Calculated properties

Calculations on tetragonal BLiS<sub>2</sub> (I-42d) with PET-OMAD-S (machine-learned potential) yield a formation enthalpy of -0.85 eV atom⁻¹.